Simulation summary

Compound  Space group  Method  Remark  Mixing enthalpy with respect to Cmmm Lu3In5 and Cmmm Hf3In5 [meV/atom]
Hf2In5Lu  Cmmm, no. 65  r2SCAN+SOC  doubtful: it includes the strain energy of another functional's geometry  65.48